Calculated properties

Calculations on the gas-phase ligand-exchange reaction SiH(CH3)3 + GeH4 → SiH2(CH3)2 + GeH3CH3 with transition-state theory with Eckart tunneling on CCSD(T)//ωB97X-D3(BJ) (remark: not checked against measurements; its basis overbinds saddles with such heavy atoms, so the barrier is probably too low) yield a log10 of the rate constant in cm³ molecule⁻¹ s⁻¹ (100 °C, high-pressure limit) of -60.0, a log10 of the rate constant in cm³ molecule⁻¹ s⁻¹ (200 °C, high-pressure limit) of -50.1, a log10 of the rate constant in cm³ molecule⁻¹ s⁻¹ (300 °C, high-pressure limit) of -43.7 and a log10 of the rate constant in cm³ molecule⁻¹ s⁻¹ (400 °C, high-pressure limit) of -39.2. With RPBE on r2SCAN geometries, we obtain for a Sb atom occupying an Al lattice site in Ni2Al3 (P-3m1, No. 164) (most stable of the symmetry-inequivalent sites) (remark: not checked against measurements) a solution energy (against bulk Sb and bulk Al) of 0.88 eV. With TASK on r2SCAN geometries, we obtain for Si3Ge (P-4m2) with In on 3.12% of the Ge sites (3.8×10²⁰ cm⁻³) (ordered alloy, periodic array of neutral dopants, at the undoped r2SCAN lattice, no spin-orbit coupling) (remark: the same calculation in HSE06 missed its lab check) an optical effective mass of the holes of 0.318 m_e and a unscreened plasma energy of 1.28 eV. Calculations on the reaction Ru(chd)(CO)3* → Ru(CO)3* + chd* on Ru(10-15) precovered with 5.9 O per nm² (1.69 nm² cell, chd: 1,3-cyclohexadiene) with optB88-vdW//rev-vdW-DF2 (remark: the same calculation in rev-vdW-DF2 missed its lab check on clean surfaces' barriers; the barrier may be far too high, as the path may not begin at the reactant's lowest pose; the layer rearranges into a higher form than its reference, and a lower one may exist; the search may have missed a lower arrangement of the layer; DFT didn't follow the whole path) yield an energy of the transition state relative to the gas-phase reactant of -1.06 eV.